DFT results

formula	case	theory	remark	result
cyclo[C(CH2CH3)CH2CH2CHCH]* on Ir(100)	-	optB88-vdW//rev-vdW-DF2	the same calculation in rev-vdW-DF2 missed its lab check	energy of formation from CH4(g) and H2(g) 4.26 eV
Ni(Me-amd) adsorbed on Ni/Si-terminated NiSi(010) (axes b < a < c)	Me-amd: N,N'-dimethylacetamidinate	optB88-vdW//rev-vdW-DF2	the same calculation in rev-vdW-DF2 missed its lab check	formation energy (reference phases: Ni(s), CH4(g), NH3(g), H2(g)) 1.95 eV
substitutional Cl on the O site in amorphous In-Zn-O (In:Zn = 1:5)	O site, pre-defect bonds to In of 2.04/2.08/2.13 Å, EF = EC, vs. ½Cl2 and ½O2	HSE06 (relaxed in HSE06)	a learned potential made the glass; not checked against measurements; one site in one model; the ion has left its site, so it's more like an interstitial near a neutral vacancy	formation energy in charge state -1 1.91 eV
CCHCHCHCC on Rh(100)	-	rev-vdW-DF2	this method missed its lab check	energy of formation from CH4(g) and H2(g) 5.60 eV
oxygen interstitial close to the amorphous Al2O3/amorphous InGaZn4O7 interface	0.1 Å into the amorphous Al2O3 from interface 1, bonded to 2 O in charge +2 and to 2 Al + 3 Zn in charge -2, EF at the VBM of amorphous InGaZn4O7, vs. O2 molecules	DFT-r2SCAN	one site in one model; not checked against measurements	defect formation energy in charge state +2 1.69 eV
an As vacancy near the interface of pseudomorphic Al0.25Ga0.75As on GaAs(001)	5.0 Å into the Al0.25Ga0.75As from interface 1, at a site bonded to 1 Al + 3 Ga, Fermi level at the VBM of GaAs, against grey As	DFT-r2SCAN	one site in one model; not checked against measurements	defect formation energy in charge state +3 4.08 eV; defect formation energy in charge state +2 3.85 eV; defect formation energy in charge state +1 3.37 eV
V_Ga near the interface of SiO2 on the polar faces of Al0.25Ga0.75N	5.8 Å into the Al0.25Ga0.75N from interface 1, the metal face, (0001), of Al0.25Ga0.75N against SiO2, at a site bonded to 4 N, Fermi level at the VBM of Al0.25Ga0.75N, against α-Ga	DFT-r2SCAN	one site in one model; the defect moves or rebonds away from this site; not checked against measurements	defect formation energy in charge state +2 7.35 eV
CH3CHCH adsorbed on the Al/Ru termination of RuAl(110)	-	optB88-vdW//rev-vdW-DF2	the same calculation in rev-vdW-DF2 missed its lab check; some starts fell apart, so it may be short-lived	energy of formation from CH4(g) and H2(g) 1.95 eV